When the reaction O-H* + RuCpEt(CO)2 → O-Ru(C5H5)(CO)2* + C2H6 (RuCpEt(CO)2 = dicarbonyl(cyclopentadienyl)(ethyl)ruthenium) on a-SiO2 slab with 4.1 surface OH per nm² (1.45 nm² slab cell, gas phase at 10 Pa) is calculated with transition-state theory on ωB97M-V//r²SCAN+rVV10 (remark: r2SCAN+rVV10 missed its lab check on sticking probabilities; an approximate top, which may be no true saddle; one patch of a glass that a learned potential made; the slab has a lower form), the log10 of the site-normalised net rate (s⁻¹) at 150 °C, parallel reactions not considered is -1.5, the log10 of the site-normalised net rate (s⁻¹) at 250 °C, parallel reactions not considered is -1.4, the log10 of the site-normalised net rate (s⁻¹) at 350 °C, parallel reactions not considered is -1.4 and the log10 of the site-normalised net rate (s⁻¹) at 450 °C, parallel reactions not considered is -1.3.
When the reaction O-[C6H15Si]* + MoO2Cl2 → O-MoOCl2(O[C6H15Si])* at a full inhibitor layer of butyl(dimethylamino)dimethylsilane (bound by SiMe2(nBu)(NMe2) + H* → SiC6H15* + C2H7N; 2.7 per nm²) on amorphous Al2O3 with 7.2 OH per nm² (1.11 nm² cell, gas at 10 Pa) is calculated with transition-state theory on ωB97M-V//r²SCAN+rVV10 (remark: not checked against measurements; a higher saddle may lie on the way; an unconfirmed saddle; one patch of a glass that a learned potential made; the product can fall back, so it assumes a further step that takes 1 s; the slab has a lower form; with estimated vibrations), the log10 of the site-normalised net rate (s⁻¹) at 250 °C, parallel reactions not considered is -9.1, the log10 of the site-normalised net rate (s⁻¹) at 400 °C, parallel reactions not considered is -10.0 and the log10 of the site-normalised net rate (s⁻¹) at 550 °C, parallel reactions not considered is -10.8.
When the reaction AcOH → OAc* + H* (by O-H scission; AcOH = acetic acid) on amorphous MoO3 with 4.1 × 10¹⁴ OH/cm² (model of Mo native oxide) (1.46 nm² slab cell, gas phase at 10 Pa) is calculated with transition-state theory on rev-vdW-DF2//r²SCAN+rVV10 (remark: this method missed its lab check on sticking probabilities; a lower path may exist; one patch of a glass that a learned potential made; the product can fall back, so it assumes a further step that takes 1 s; with estimated vibrations), the log10 of the site-normalised net rate (s⁻¹) at 150 °C, parallel reactions not considered is -9.0, the log10 of the site-normalised net rate (s⁻¹) at 250 °C, parallel reactions not considered is -10.0, the log10 of the site-normalised net rate (s⁻¹) at 350 °C, parallel reactions not considered is -10.7 and the log10 of the site-normalised net rate (s⁻¹) at 450 °C, parallel reactions not considered is -11.2.
When the reaction [C4H9O3P]H* + Ru(EtCp)2 → [C4H9O3P]Ru(EtCp)* + EtCpH (Ru(EtCp)2 = bis(ethylcyclopentadienyl)ruthenium) at a full inhibitor layer of butylphosphonic acid (bound by BuPO3H2 + OH* → PC4H10O3* + H2O; 3.3 per nm²), less one molecule per cell, on a-HfO2 slab with 6.7 surface OH per nm² (1.19 nm² slab cell, gas phase at 10 Pa) is calculated with transition-state theory on optB88-vdW//r²SCAN+rVV10 (remark: not checked against measurements; from a constrained structure, not a true saddle; one patch of a glass that a learned potential made; with estimated vibrations), the log10 of the site-normalised net rate (s⁻¹) at 150 °C, parallel reactions not considered is -21.4, the log10 of the site-normalised net rate (s⁻¹) at 250 °C, parallel reactions not considered is -15.0 and the log10 of the site-normalised net rate (s⁻¹) at 350 °C, parallel reactions not considered is -12.3.
We ran transition-state theory on rev-vdW-DF2//r²SCAN+rVV10 on the reaction Ta(NMe2)5 → C10H29N5Ta* + H* (by C-H scission; Ta(NMe2)5 = pentakis(dimethylamido)tantalum) at a full inhibitor layer of acetylacetone (enol) (bound by Hacac → C5H7O2* + ½ H2; 2.5 per nm²) on bare Ru(0001) slab (1.57 nm² slab cell, gas phase at 10 Pa) (remark: not checked against measurements; a product has no bond to the surface, and might desorb; assumes that the H is carried off; with estimated vibrations) and found that its log10 of the site-normalised net rate (s⁻¹) at 150 °C, parallel reactions not considered is -9.1, its log10 of the site-normalised net rate (s⁻¹) at 250 °C, parallel reactions not considered is -8.5 and its log10 of the site-normalised net rate (s⁻¹) at 350 °C, parallel reactions not considered is -8.2.
We ran transition-state theory on HSE06-D3(BJ)//r²SCAN+rVV10 on the reaction [C2H3O2]* + Mo(cht)(CO)3 → [C2H3O2]Mo(cht)(CO)2* + CO (Mo(cht)(CO)3 = tricarbonyl(cycloheptatriene)molybdenum) at a full inhibitor layer of acetic acid (bound by AcOH + NH2* → C2H3O2* + NH3; 4.3 per nm²), less one molecule per cell, on a-Si3N4 surface bearing 4.3 NH2 groups and 4.3 NH groups per nm² (1.16 nm² slab cell, gas phase at 10 Pa) (remark: not checked against measurements; an unconfirmed saddle; its edge-sharing tetrahedra may be unusually reactive; one patch of a glass that a learned potential made; the separated products may be too high; the slab has a lower form; with estimated vibrations) and found that its log10 of the site-normalised net rate (s⁻¹) at 150 °C, parallel reactions not considered is -11.7, its log10 of the site-normalised net rate (s⁻¹) at 250 °C, parallel reactions not considered is -9.7 and its log10 of the site-normalised net rate (s⁻¹) at 350 °C, parallel reactions not considered is -8.4.
We ran transition-state theory on r²SCAN+rVV10 on the reaction Mo(NMe2)4 → C8H23MoN4* + H* (by C-H scission; Mo(NMe2)4 = tetrakis(dimethylamido)molybdenum) at a full inhibitor layer of butanethiol (bound by BuSH → C4H9* + S* + ½ H2; 2.7 per nm²) on bare W(110) (1.48 nm² cell, gas at 10 Pa) (remark: not checked against measurements; assumes that the H is carried off; with estimated vibrations) and found that its log10 of the site-normalised net rate (s⁻¹) at 150 °C, parallel reactions not considered is -10.1, its log10 of the site-normalised net rate (s⁻¹) at 250 °C, parallel reactions not considered is -9.4 and its log10 of the site-normalised net rate (s⁻¹) at 350 °C, parallel reactions not considered is -8.8.
When the reaction [C4H9S]* + GaMe3 → Me* + [C4H9S]GaMe2 (GaMe3 = trimethylgallium) at a full inhibitor layer of butanethiol (bound by BuSH → C4H9S* + ½ H2; 5.9 per nm²) on bare Mo(110) slab (1.54 nm² slab cell, gas phase at 10 Pa) is calculated with transition-state theory on r²SCAN+rVV10 (remark: not checked against measurements; a higher saddle may lie on the way; from a constrained structure, not a true saddle; other bonds change too; with estimated vibrations), the log10 of the site-normalised net rate (s⁻¹) at 150 °C, parallel reactions not considered is -27.9, the log10 of the site-normalised net rate (s⁻¹) at 250 °C, parallel reactions not considered is -22.2 and the log10 of the site-normalised net rate (s⁻¹) at 350 °C, parallel reactions not considered is -18.7.
We ran transition-state theory on rev-vdW-DF2//r²SCAN+rVV10 on the reaction O-H* + Mo(MeCp)(CO)2(NO) → O-Mo(CO)2(NO)* + MeCpH (Mo(MeCp)(CO)2(NO) = dicarbonyl(methylcyclopentadienyl)(nitrosyl)molybdenum) on TiN(111) with θ(O) = 1 at the next N sites and θ(H) = 1/3 on top of the O (0.93 nm² slab cell, gas phase at 10 Pa) (remark: this method missed its lab check on sticking probabilities; the path was followed in a higher electronic state) and found that its log10 of the site-normalised net rate (s⁻¹) at 150 °C, parallel reactions not considered is -10.7, its log10 of the site-normalised net rate (s⁻¹) at 250 °C, parallel reactions not considered is -9.0, its log10 of the site-normalised net rate (s⁻¹) at 350 °C, parallel reactions not considered is -7.9 and its log10 of the site-normalised net rate (s⁻¹) at 450 °C, parallel reactions not considered is -7.0.
We ran transition-state theory on optB88-vdW//r²SCAN+rVV10 on the reaction Ru(tmm)(CO)3 → Ru(CO)3* + tmm* (Ru(tmm)(CO)3 = tricarbonyl(trimethylenemethane)ruthenium) at a full inhibitor layer of aniline (bound by aniline → C6H6N* + ½ H2; 5.4 per nm²) on bare Cu(111) (1.48 nm² cell, gas at 10 Pa) (remark: not checked against measurements; a structure isn't fully relaxed; a surface atom is drawn up, over an unknown barrier; from a constrained structure, not a true saddle; its electronic state is in doubt; the final products' energy is unknown; with estimated vibrations) and found that its log10 of the site-normalised net rate (s⁻¹) at 150 °C, parallel reactions not considered is -34.4, its log10 of the site-normalised net rate (s⁻¹) at 250 °C, parallel reactions not considered is -27.9 and its log10 of the site-normalised net rate (s⁻¹) at 350 °C, parallel reactions not considered is -23.5.